DFT results

crystal, space group, case, method, remark, result
InGaZnO4 quenched into the amorphous state at 270 K ps⁻¹, -, "O atom (bonded to 2 Ga and 1 Zn; 3.35 Å from the defect) at interstitial H (charge -1; as a hydroxyl; nearest metals Zn at 2.4 Å, Zn at 2.4 Å, In at 2.5 Å, Ga at 2.6 Å and In at 2.6 Å)", DFT-r2SCAN, "such values missed their lab check; a learned potential made the glass; metals trap two of the electrons, and in HSE06 such forms are almost never as stable as charge +1", C_Q (e²qQ/h) of ¹⁷O 5.86 MHz; EFG tensor asymmetry 0.30
gaseous W(NH2)3, -, name: triamidotungsten, PBE0-D3(BJ)//ωB97X-D3(BJ), not checked against measurements, vertical ionisation energy (VIE) 7.37 eV; vertical electron affinity 0.21 eV; EA_ad 0.25 eV; VDE of the anion 0.24 eV
TiI adsorbed on Si/Ti-terminated Ti5Si3(0001), -, -, r2SCAN+rVV10//rev-vdW-DF2, "the same calculation in rev-vdW-DF2 missed its lab check; run without spin, with rev-vdW-DF2's change with spin added; some starts fell apart, so it may be short-lived", formation energy referenced to solid Ti and gas-phase HI and H2 -2.68 eV
a-Al2O3 (7.2 OH/nm²), -, "inhibitor layer of acetylacetone (enol) (bound by Hacac + OH* → C5H7O2* + H2O), cell footprint 1.11 nm²", ωB97M-V//r2SCAN+rVV10, r2SCAN+rVV10 missed its lab check on layers' densities and losses; one patch of a glass that a learned potential made; the slab has a lower form, reaction energy per added molecule from 0 to 0.9 per nm² -0.78 eV; reaction energy per added molecule from 0.9 to 1.8 per nm² -0.62 eV; reaction energy per added molecule from 1.8 to 2.7 per nm² -0.30 eV; reaction energy per added molecule from 2.7 to 3.6 per nm² -0.10 eV; reaction energy per added molecule from 3.6 to 4.5 per nm² 0.76 eV
Mg interstitial in a-Si3N4, -, "net charge 0, mean of the cells", HSE06 on r2SCAN geometries, not checked against measurements; a learned potential made the glass; the guest binds to a flaw of the glass in some cells, ΔE‡ for 10 Å migration from the lowest-energy site 3.73 eV
amorphous SiCN:H with a hydrogen content of 21 at.% (simulation cell Si46N32C26H28), -, one triplet O2 molecule, r2SCAN+rVV10, "not checked against measurements; the glass is a bond-switching model; the search can miss sites where the gas takes an electron or reacts; for the intact gas, which may also react with the glass; may be too low, as a cell with no path isn't counted; in some cells another electronic state may be lower", "permeation energy barrier ΔE_perm (top of the easiest pathway through the glass, with the free gas as zero), median value for 3 cells 1.14 eV; zero-point-corrected permeation barrier (maximum along the most favorable pathway through the glass, referenced to the isolated gas-phase species, median of 3 simulation cells) 1.18 eV; median diffusion activation energy ED (3 cells, maximum along the most favourable pathway through the glass, measured from the most stable site) 1.47 eV; migration energy Em including zero-point energy (highest point of the easiest path across the glass, relative to the most stable site, 3-cell median) 1.50 eV"
"Pca2₁ ZrO2 with 3.12% Mg on cation sites, compensated by vacancies on 1.56% of O sites", -, "(111) epitaxial film, biaxial strain of -2%, alloy modelled by one Zr31MgO63 SQS, spatially uniform switching via a tetragonal structure", DFT (LDA), the same calculation in r2SCAN+rVV10 missed its lab check; probably an upper bound; real films switch at far lower fields, "intrinsic coercive field from the maximum slope of the switching path, forward 8.2 MV/cm; backward intrinsic coercive field (maximum-slope estimate from the switching path) 8.8 MV/cm"
gas-phase ion-pair formation e⁻ + GeH(NMe2)2 → Ge(NMe2)2⁺ + H⁻ + e⁻, -, -, PBE0-D3(BJ)//ωB97X-D3(BJ), not checked against measurements, 0 K thermochemical limit for the reaction 7.96 eV
a-HfO2 (6.7 OH/nm²), -, "RuO4 adsorbed, cell footprint 1.19 nm²", r2SCAN+rVV10, not checked against measurements; a structure isn't fully relaxed; one patch of a glass that a learned potential made, "molecular adsorption energy, E(surface + molecule) − E(surface) − E(molecule) -0.91 eV"
gas-phase reaction TiI4 → TiI3 + I, -, -, ωB97M-V//PBE0-D3(BJ), "unsure, as CCSD(T) disagrees", "bond strength as the dissociation enthalpy at T = 298 K 189.7 kJ mol⁻¹; free energy change ΔG for the reaction at 298 K, 1 bar 144 kJ mol⁻¹; free energy change ΔG for the reaction at 500 K, 1 bar 112 kJ mol⁻¹; free energy change ΔG for the reaction at 700 K, 1 bar 80 kJ mol⁻¹"
alpha-SnO, -, lanthanum on the tin site, DD-RSH-CAM, a further charge may be stable; this method missed its lab check, highest stable charge state 1 e; lowest stable charge state q 0.00 e
Al(CH3)ClF(a) → AlClF(a) + CH3(a) at the Al-terminated RuAl(100) surface, -, -, rev-vdW-DF2, this method puts whole depositions too far uphill, ΔrE for separately adsorbed species 0.73 eV
interstitial H in non-crystalline Ga-Zn oxide of metal ratio Ga:Zn = 1:1, -, site average, HISS, a learned potential made the glass; not checked against measurements; in r2SCAN it would probably ionise first at some sites, "smallest activation energy for an elementary H jump between metal cations, charge state -1 0.85 eV"
aqueous cleavage of the Si-O bond of Si(CH3)3-OSi(OH)3 (a cluster model of a silylated oxide or low-k film) by acid hydrolysis with H3O⁺, -, "direct mechanism with no adduct intermediate, 3 additional explicit waters, etchant concentration 1 mol/L", DLPNO-CCSD(T)/CBS//B3LYP-D4 plus ωB97M-V/SMD solvation, "this method missed its lab check; probably too high, as the hydronium must stay beside the bond", maximum Gibbs energy rise from the reactants or any minimum to a later transition state at 25 °C 100.8 kJ mol⁻¹; log10(k_Eyring/s⁻¹) per bond at 25 °C with 1 mol/L etchant -4.9
wurtzite GaN, "P6_3mc, No. 186", "molybdenum interstitial defect, net magnetization 2 μB (q = +4), 3 μB (q = +3), metastable geometry for q = +4", DFT-HSE06, "such barriers missed their lab check, and real ones can be far lower", "Marcus barrier for conduction-band electron capture by the +4 charge state 1.29 eV; classical h⁺ capture barrier (CCD curve crossing, q_initial = +3) 0.06 eV; Marcus-theory energy barrier to hole capture, initial charge +3 0.06 eV"
Σ21 (4-21)[11-2] symmetric tilt grain boundary in bcc Mo, -, -, DFT-PBEsol, the same calculation in r2SCAN missed its lab check, interfacial energy of the grain boundary 2.127 J m⁻²